DFT results

formula	symmetry	system	functional	ionization potential (IP) [eV]
orthorhombic Ge<sub>2</sub>N<sub>2</sub>O(010) surface	Cmc2<sub>1</sub>	5.8 Å thin film	PBE0@PBE	7.64
trigonal ordered In<sub>0.5</sub>Ga<sub>0.5</sub>As(11-20) surface	P3m1	6.2 Å thin film	DFT-r2SCAN	5.48
mercury telluride (HgTe)	-	thin film exposing the (110) face, ~12 Å thick	HSE06@PBE	5.17
ferroelectric lithium niobate(11-20) surface	R3c	10.4 Å thin film	DFT-r2SCAN	7.27